Computed values

Formula & System & Method & Remark & ²H quadrupolar coupling constant (C_Q) [MHz] & η (EFG) \\
\hline
amorphous In-Zn oxide (In:Zn = 1:1) & H atom (neighbours Zn at 1.65 Å (which has 3 O), In at 1.97 Å (5 O); nearest O at 2.69 and 2.82 Å) at an O vacancy holding one H (charge +1; as H on metal; the missing O was bonded to 3 In and 1 Zn; nearest metals Zn at 1.8 Å, In at 2.2 Å, In at 2.3 Å, In at 2.8 Å and In at 2.9 Å) & r²SCAN & such values missed their lab check, which had only other elements; a learned potential made the glass & 0.044 & 0.83 \\
amorphous In-Ga-Zn-O (In:Ga:Zn = 10:1:1) & H atom (of a hydroxyl; nearest O at 0.992 and 1.73 Å; its O has In at 2.19 Å (which has 6 O), In at 2.20 Å (4 O)) at interstitial H (charge -1; as a hydroxyl; nearest metals In at 2.7 Å, In at 2.8 Å, In at 2.8 Å, In at 3.0 Å and In at 3.0 Å) & LAK on r²SCAN geometries & such values missed their lab check, which had only other elements; a learned potential made the glass; metals trap two of the electrons, and in HSE06 such forms are almost never as stable as charge +1; includes a lasting rearrangement of the glass & 0.212 & 0.06 \\
In-Zn-O in the amorphous phase (In:Zn at. ratio 5:1) & H atom (of a hydroxyl; nearest O at 1.005 and 1.56 Å; its O has Zn at 1.91 Å (which has 5 O), In at 2.10 Å (5 O)) at interstitial H (charge -1; as a hydroxyl; nearest metals Zn at 2.3 Å, Zn at 2.6 Å, In at 2.7 Å, In at 2.7 Å and In at 3.0 Å) & LAK on r²SCAN geometries & such values missed their lab check, which had only other elements; a learned potential made the glass; it may ionize in a larger cell; metals trap two of the electrons, and in HSE06 such forms are almost never as stable as charge +1; includes a lasting rearrangement of the glass & 0.171 & 0.12 \\
Ga-Zn-O in the amorphous phase (Ga:Zn at. ratio 5:1) & H atom (of a hydroxyl; nearest O at 1.001 and 1.61 Å; its O has Ga at 1.90 Å (which has 4 O), Ga at 2.01 Å (5 O)) at interstitial H (charge -1; as a hydroxyl; nearest metals Ga at 2.3 Å, Ga at 2.4 Å, Ga at 2.6 Å, Zn at 2.7 Å and Ga at 3.1 Å) & HSE06 on r²SCAN geometries & such values missed their lab check, which had only other elements; a learned potential made the glass; metals trap two of the electrons & 0.186 & 0.10 \\
In-Ga-O in the amorphous phase (In:Ga at. ratio 2:1) & H atom (neighbours Ga at 1.67 Å (which has 4 O), In at 2.06 Å (5 O); nearest O at 2.55 and 2.74 Å; H at 2.26 Å) at an O vacancy holding two H (charge 0; as two H on metals; the missing O was bonded to 1 In and 2 Ga; nearest metals Ga at 1.9 Å, Ga at 2.0 Å, In at 2.5 Å, In at 3.1 Å and In at 3.3 Å) & r²SCAN & such values missed their lab check, which had only other elements; a learned potential made the glass & 0.072 & 0.07 \\